Calculated properties

- NiAl thermal ALD (Ni(CH2CHCH2)2/purge/AlH3(N(CH3)3)/purge) on Al-terminated NiAl(100), doses: 10 Pa for 2 s then 100 Pa for 10 s, with 5 s purges: a mean-field microkinetic model on r2SCAN+rVV10//rev-vdW-DF2 (worse than guessing on published processes) (remark: this model missed its lab check; growth from the precursor alone may be false; the model has no sink for the precursor's carbon, so any that stays limits growth; saturation is unsure, as dense layers rebuild the surface; the cycles deposit an excess of the co-reactant's metal, with solid Al4C3 favoured) net Al growth per cycle (300 °C) 230000 atoms/nm², net Ni growth per cycle (300 °C) 0.12 atoms/nm²